DFT results

formula	symmetry	case	method	remark	result
Cd5ZnS2Se4	Cm	Sb substituting for Se (site 3 of 4), 1 in 12	r2SCAN+SOC	doubtful: it includes the strain energy of another functional's geometry	substitution energy E_sub 2.58 eV
Rb2Zn3O4	No. 15	Zn_i^0 center, 36-atom cell	AK13	-	computed largest eigenvalue gap in the neighborhood of the Fermi level 2.697 eV; computed E_gap (HOMO-LUMO) 2.697 eV
La4GeAsS2	No. 10	v_S^0 center (site 2 of 2), 32-atom cell	PBEsol	-	density of states N(E) averaged over approximately E_F ± 0.4 eV 0.423 states/eV per atom
Hf2GaAs3	P-4m2	Hg substituting for Ga, 1 in 8	PBEsol	-	density of states N(E) averaged over approximately E_F ± 0.4 eV 0.343 states/eV per atom